LAK + Landauer transport run on Ag in bcc Mo (at the Σ13 (510)[001] STGB), substituting for Mo, 1.32 solute atoms per nm² (remark: the same calculation in r2SCAN missed its lab check on pure metals' clean boundaries; may not be converged) finished: excess specific resistance relative to the clean boundary = 0.226 fΩ m², areal resistance = 0.851 fΩ m², mean electron reflection probability = 50.3 %, Landauer G/A = 0.5914 ×10¹⁵ S/m²
LAK + Landauer transport run on B at the Σ5 (001) twist grain boundary in fcc Ir, interstitial, 2.71 solute atoms per nm² (remark: the same calculation in r2SCAN missed its lab check on pure metals' clean boundaries; may not be converged) finished: excess specific resistance relative to the clean boundary = 0.041 fΩ m², areal resistance = 0.664 fΩ m², mean electron reflection probability = 57.0 %, Landauer G/A = 0.8573 ×10¹⁵ S/m²
LAK + Landauer transport run on Si at the Σ19 (331)[1-10] symmetric tilt grain boundary in fcc Cu, substituting for Cu, 3.59 solute atoms per nm² (remark: the same calculation in r2SCAN missed its lab check on pure metals' clean boundaries; may not be converged) finished: excess specific resistance relative to the clean boundary = 0.124 fΩ m², areal resistance = 0.387 fΩ m², mean electron reflection probability = 30.9 %, Landauer G/A = 0.7981 ×10¹⁵ S/m²
LAK + Landauer transport run on Ru at the Σ3 (111) symmetric tilt boundary about [1-10] in bcc W, substituting for W, 2.87 solute atoms per nm² (remark: the same calculation in r2SCAN missed its lab check on pure metals' clean boundaries; the functionals differ widely on the added resistance; may not be converged) finished: excess specific resistance relative to the clean boundary = 0.13 fΩ m², areal resistance = 1.80 fΩ m², mean electron reflection probability = 57.0 %, Landauer G/A = 0.3163 ×10¹⁵ S/m²
LAK + Landauer transport run on W-on-Ni substitutional defect at a CsCl-type NiAl Σ5 (210)[001] symmetric tilt CSL boundary, 2.73 solute atoms per nm² (remark: the same calculation in r2SCAN missed its lab check on pure metals' clean boundaries; the solute changed the boundary's structure; may not be converged) finished: excess specific resistance relative to the clean boundary = 0.437 fΩ m², areal resistance = 1.29 fΩ m², mean electron reflection probability = 56.6 %, Landauer G/A = 0.4396 ×10¹⁵ S/m²